crystal  symmetry  theory  result
ZrTa7C4  P3m1  DFT (PBEsol)  volume 13.9 Å³ per atom
Zn₇CdTe₈  P3m1  SG4  calculated widest gap near the Fermi level 0.916 eV; calculated gap between filled and empty levels 0.916 eV